Simulation summary

hexagonal palladium indium oxide PdInO$_2$ [P6$_3$/mmc]; PBEsol; bulk elastic modulus 143 GPa